Simulation summary

otherwise bare Si(001)-(2×1) with one C atom immediately beneath the site, reaction SiH2Cl* → SiH2* + Cl* (decomposition of an adsorbed fragment; the group's Cl moves to a surface Si atom that is two bonds from its site, and its Si atom bonds to a surface Si atom that is two bonds from its site) at the two atoms of one dimer (Si-SiH2Cl and Si-Cl), lateral cell area of 2.36 nm² by transition-state theory on rev-vdW-DF2//r2SCAN+rVV10 (remark: r2SCAN+rVV10 missed its lab check on barriers; a state with two lone dangling bonds may have a lower, spin-polarized form; other bonds change too) -> base-10 logarithm of the barrier-crossing rate constant in s⁻¹ at 400 °C 6.9, base-10 logarithm of the barrier-crossing rate constant in s⁻¹ at 600 °C 8.3, base-10 logarithm of the barrier-crossing rate constant in s⁻¹ at 800 °C 9.2, base-10 logarithm of the barrier-crossing rate constant in s⁻¹ at 1000 °C 9.8
amorphous In-Ga-O with In:Ga = 1:1, In atom (neighbours O at 2.07, 2.08, 2.16 and 2.27 Å; H at 1.89 Å; nearest metal Ga at 2.95 Å; 1.89 Å from the defect) at interstitial H (charge -1; as H on metal; nearest metals In at 1.9 Å, In at 2.0 Å, Ga at 2.6 Å, In at 2.9 Å and Ga at 3.4 Å) by HSE06 on r2SCAN geometries (remark: such values missed their lab check, which had only other elements; a learned potential made the glass; usually not the lowest form at this charge; includes a lasting rearrangement of the glass) -> C_Q (e²qQ/h) of ¹¹⁵In 220 MHz, quadrupolar asymmetry 0.88